DFT results

We ran r2SCAN on a (0001) slab of phenacite-type trigermanium tetranitride (4.6 Å film) and found that its calculated lowest direct band-gap energy E<sub>dir</sub> is 0.671 eV.

We ran PBEsol+D3 on a (10-11) slab of ilmenite-type potassium metaantimonate (13.6 Å film) and found that its calculated lowest direct band-gap energy E<sub>dir</sub> is 2.615 eV.